Simulation summary

compound & space group & system & functional & calculated E$_{g}$ [eV] \\
\hline
HfSnSi$_{2}$O$_{8}$ & I$\bar{4}$m2 & -0.5% (001) biaxial strain & PBE0@PBE & 5.59 \\
ZrNbCN & P4/mmm & uniaxial ε_[001] = -1.5%, ε$_{⊥}$ = 0 & vdW-DF-cx & 0.00 \\
cesium hexabromoselenate & Fm$\bar{3}$m & uniaxial [111] strain of -2.4% & HSE06@PBE & 2.53 \\
GeSi$_{2}$N$_{4}$ & Pm & uniaxial [100] strain of +1.5% & HSE06@PBE & 4.93 \\
barium metasilicate & Amm2 & -2% (001) biaxial strain & PBE0@PBE & 6.09 \\
Cd$_{2}$PI & R3m & ε$_{biax}$ = +1.5% in the (0001) plane, all other strains zero & PBE+D3(BJ) & 0.24 \\
ordered CdSe$_{0.5}$Te$_{0.5}$ & R3m & - & HSE06@PBE & 0.91 \\
ordered CoNiGe$_{0.5}$Si$_{1.5}$ & Pm & +1.6% (001) biaxial strain & PBEsol & 0.00 \\